step Ru(acac)2(CO)2* → Ru(acac)(CO)2* + acac* on an Ru(10-15) slab carrying 4.1 preadsorbed CH3 per nm², 1.69 nm² cell, acac: acetylacetonate | harmonic transition-state theory on r2SCAN+rVV10//rev-vdW-DF2 (remark: the same calculation in rev-vdW-DF2 missed its lab check on clean surfaces' barriers; any barrier to entering the layer is left out; DFT didn't follow the whole path; may be too fast, as any rise to the separated fragments isn't counted) | log10 of the reactive sticking coefficient at 300 °C, neglecting site blocking by the layer 0.0
the reaction Rh(acac)(cod)* → Rh(cyclo[CH2CH2CHCHCH2CHCHCH])(acac)* + H* on Rh(111) precovered with 7.6 O per nm², 1.57 nm² cell, acac: acetylacetonate, cod: 1,5-cyclooctadiene | harmonic transition-state theory on optB88-vdW//rev-vdW-DF2 (remark: the same calculation in rev-vdW-DF2 missed its lab check on clean surfaces' barriers; the layer has a lower arrangement that the search missed; the layer rearranges into a higher form than its reference, and a lower one may exist; the search may have missed a lower arrangement of the layer; may be too fast, as any rise to the separated fragments isn't counted) | log10 of the reactive sticking coefficient at 300 °C, neglecting site blocking by the layer -3.8
reaction Co(EtCp)2* → Co(EtCp)* + (EtCp)* on Si-terminated CoSi2(111) precovered with 5.4 Cl per nm², 1.49 nm² cell | harmonic transition-state theory on optB88-vdW//rev-vdW-DF2 (remark: the same calculation in rev-vdW-DF2 missed its lab check on clean surfaces' barriers; the saddle has no imaginary mode on a rigid slab; any barrier to entering the layer is left out; DFT didn't follow the whole path; the saddle is mainly another motion than the bond's breaking; may be too fast, as any rise to the separated fragments isn't counted) | log10 of the reactive sticking coefficient at 300 °C, neglecting site blocking by the layer -4.5
reaction AlH3(N(CH3)3)* → AlH3* + N(CH3)3* on Mo(110) precovered with 2.9 (CH3)3CN per nm², 1.75 nm² cell | harmonic transition-state theory on r2SCAN+rVV10//rev-vdW-DF2 (remark: the same calculation in rev-vdW-DF2 missed its lab check on clean surfaces' barriers; only an estimate, as no saddle converged; may be too fast, as any rise to the separated fragments isn't counted) | log10 of the reactive sticking coefficient at 300 °C, neglecting site blocking by the layer 0.0
elementary step HCOOH* → COOH* + H* on PF3-covered Ir(111) with 2.9 preadsorbed PF3 per nm², 1.03 nm² cell | harmonic transition-state theory on RPBE//rev-vdW-DF2 (remark: any barrier to entering the layer is left out) | log10 of the reactive sticking coefficient at 300 °C, neglecting site blocking by the layer -10.8
reaction Ru(acac)2(CO)2* → Ru(CH3C(O)CC(CH3)O)(acac)(CO)2* + H* on Al-terminated RuAl(100) precovered with 2.5 CH3 per nm², 1.61 nm² cell, acac: acetylacetonate | harmonic transition-state theory on rev-vdW-DF2 (remark: this method missed its lab check on clean surfaces' barriers; the barrier may be far too high, as the path may not begin at the reactant's lowest pose; any barrier to entering the layer is left out; may be too fast, as any rise to the separated fragments isn't counted) | log10 of the reactive sticking coefficient at 300 °C, neglecting site blocking by the layer 0.0
reaction ScCp2Cl* → Sc(cyclo[CCHCHCHCH])CpCl* + H* on Al/Sc-terminated Al3Sc(111) precovered with 10.3 H per nm², 2.03 nm² cell | harmonic transition-state theory on rev-vdW-DF2 (remark: this method missed its lab check on clean surfaces' barriers; any barrier to entering the layer is left out; may be too fast, as any rise to the separated fragments isn't counted) | log10 of the reactive sticking coefficient at 300 °C, neglecting site blocking by the layer -5.3
reaction SiH2I2* → SiHI2* + H* on Si-terminated C54-TiSi2(111) precovered with 3.9 (Cp) per nm², 1.82 nm² cell | harmonic transition-state theory on RPBE//rev-vdW-DF2 (remark: the layer has a lower arrangement that the search missed; the layer rearranges into a higher form than its reference, and a lower one may exist; any barrier to entering the layer is left out; only an estimate, as no saddle converged) | log10 of the reactive sticking coefficient at 300 °C, neglecting site blocking by the layer -25.1
SiH2I2(ad) → SiH2I(ad) + I(ad) on Ni/Si-terminated NiSi(111) precovered with 7.8 × 10¹⁴ Ni atoms/cm², 1.16 nm² cell | harmonic transition-state theory on RPBE//rev-vdW-DF2 (remark: the path may rise further; only an estimate, as no saddle converged; further bonds break past the saddle) | log10 of the reactive sticking probability at 300 °C 0.0